Calculated properties

| Formula | Case | Functional | Shortest S-Cu distance [Å] | Bader charge of the S solute [e] | Expansion normal to the boundary, relative to the clean one [Å] |
|---|---|---|---|---|---|
| S at the Σ11 (113)[1-10] symmetric tilt grain boundary in fcc Cu | substituting for Cu, 1.18 solute atoms per nm² | r²SCAN | 2.38 | -0.76 | 0.03 |